When cleavage through a sheet of Hf on Cu sites in the (100) plane of Cu (space group Fm-3m) (3.92 Hf per nm² or 1 per 4 primitive cells of the plane, neutral cell, cut between atomic planes 1.79 Å apart) is calculated with r²SCAN+rVV10 on r²SCAN geometries (remark: not checked against measurements), the change in unrelaxed cleavage energy per Hf atom with respect to the pristine crystal is 0.27 eV, the critical stress σc for rigid cleavage, estimated at the r²SCAN peak-stress opening is 25.5 GPa and the peak traction change Δσ_max/σ_max,0 relative to the pure crystal (estimated at the r²SCAN peak opening) is 1.1 %.